First-principles data

compound	space group	case	theory	result
BiCuO3	No. 227	-	r²SCAN+U	resultant moment per magnetic site with spin orientations relaxed 0.00 μB
ScSn2Bi3	No. 129	-	r²SCAN+rVV10	volume 28.8 Å³ per atom
LaFeGeH	No. 129	double counting: fixed, bands: pbesol, kelvin: 600	PBEsol+DMFT at 600 K with a fixed double counting, paramagnetic	band gap of the paramagnetic state from DMFT 0.0 eV; effective mass enhancement from dynamical mean-field theory 1.97; DMFT Sommerfeld coefficient C_el/T per formula unit 12.8 mJ/(mol K²); largest persistent on-site moment along one axis in the paramagnetic DMFT solution 0.89 μB; maximum DMFT instantaneous local moment √⟨m_z²⟩ 1.96 μB
Cu3NiO4	No. 2	-	r²SCAN+U	volume 9.8 Å³ per atom
ZrTi2Fe2Rh3Sn3	No. 156	-	r²SCAN	D_calc 8.73 g/cm^3; formation energy with respect to competing phases 28 meV per atom; E_coh 5.17 eV per atom; N(E_F) 0.40 per eV per atom
Hf2S5	No. 11	-	r²SCAN+rVV10	total magnetic moment per atom 0.00 μB/atom
Mn2Co3Ir	P3m1	-	r²SCAN	D_calc 10.64 g/cm^3; formation energy with respect to competing phases 149 meV per atom; E_coh 4.71 eV per atom; N(E_F) 0.62 per eV per atom
BaTh2P2Se2	No. 82	-	r²SCAN+rVV10	D_calc 7.48 g/cm^3; formation energy with respect to competing phases 162 meV per atom; E_coh 5.72 eV per atom
WSe3	Immm	-	r²SCAN+rVV10	total magnetic moment per atom 0.00 μB/atom
ordered Sn0.8Ge0.2	No. 74	(105) facet	r²SCAN	surface energy σ 0.75 J/m²
Cr5Co7Ga4	No. 215	double counting: fixed, kelvin: 600	PBEsol+DMFT at 600 K with a fixed double counting	DMFT magnetic-ion character of the band-edge states (lesser of the two edge values, 0 if there is no gap or a broad band defines it) 0.00 %
Ni3SnO5	Pm	-	r²SCAN+U+rVV10	volume 10.1 Å³ per atom
NaHgP	P63/mmc	-	r²SCAN	calculated bandgap 0.00 eV
Zn2ZrGeN4	No. 9	-	r²SCAN	total magnetic moment per atom 0.00 μB/atom
MnPdGa	No. 194	-	r²SCAN	D_calc 8.56 g/cm^3; formation energy with respect to competing phases -31 meV per atom; E_coh 3.90 eV per atom; N(E_F) 0.31 per eV per atom
CoAl2	Fm-3m	(110) surface, no spin	r²SCAN	surface energy σ 1.68 J/m²
CoRuAs4	No. 10	double counting: fixed, bands: pbesol, kelvin: 600	PBEsol+DMFT at 600 K with a fixed double counting, paramagnetic	band gap of the paramagnetic state from DMFT 0.0 eV; effective mass enhancement from dynamical mean-field theory 1.24; DMFT Sommerfeld coefficient C_el/T per formula unit 3.2 mJ/(mol K²); largest persistent on-site moment along one axis in the paramagnetic DMFT solution 0.16 μB; maximum DMFT instantaneous local moment √⟨m_z²⟩ 1.43 μB
lithium metaaluminate	No. 122	-	AFQMC on cohesion (against r²SCAN)	auxiliary-field quantum Monte Carlo correction to the cohesive energy 0.03 eV per atom
Zn3TiO5	No. 7	-	r²SCAN	total magnetic moment per atom 0.00 μB/atom
V2GaSn	No. 139	-	r²SCAN	total magnetic moment per atom 0.00 μB/atom
Au2AgGa	No. 62	-	r²SCAN	D_calc 13.48 g/cm^3; formation energy with respect to competing phases 60 meV per atom; E_coh 3.23 eV per atom; N(E_F) 0.28 per eV per atom
Y6Co13Cu5	No. 166	-	r²SCAN	formation energy from the elements -0.12 eV per atom
Fe2HfSe4	C2/c	-	HSE06+D3	formation energy from the elements -1.01 eV per atom
SrTi3Au5	Pmma	-	r²SCAN	volume 19.7 Å³ per atom